{"compound": "Ho2O2(SO4)", "space_group": "C2/c", "method": "r²SCAN", "high-frequency dielectric constant": 3.53, "ionic dielectric constant": 9.46, "refractive index (RI)": 1.88, "birefringence Δn": 0.080, "sub-bandgap reflectance": 0.093, "electronic polarizability [Å³ per formula unit]": 11.3}
{"compound": "BiZn₂ScO₆", "space_group": "R3", "system": "at 300 K", "method": "r²SCAN", "median MFP of heat-carrying phonons [nm]": 47, "median velocity of the phonons responsible for heat conduction [km/s]": 3.0, "median τ of heat-carrying phonons [ps]": 12}
{"compound": "LiInSi2O6", "space_group": "C2/c", "system": "electrons", "method": "HSE06 + SOC", "S (600 K, doping 1e+18 cm⁻³) [μV K⁻¹]": -486, "S (600 K, doping 1e+19 cm⁻³) [μV K⁻¹]": -290, "S (600 K, doping 1e+20 cm⁻³) [μV K⁻¹]": -118}
{"compound": "CrTiSbO₆", "space_group": "P4₂nm", "method": "r2SCAN+U", "Cr c-axis RMS displacement at 298 K [angstrom]": 0.049, "square root of the mean-square displacement (MSD) of Cr along an axis normal to c at 298 K [angstrom]": 0.055, "Ti c-axis RMS displacement at 298 K [angstrom]": 0.053, "square root of the mean-square displacement (MSD) of Ti along an axis normal to c at 298 K [angstrom]": 0.062, "Sb c-axis RMS displacement at 298 K [angstrom]": 0.046, "square root of the mean-square displacement (MSD) of Sb along an axis normal to c at 298 K [angstrom]": 0.052}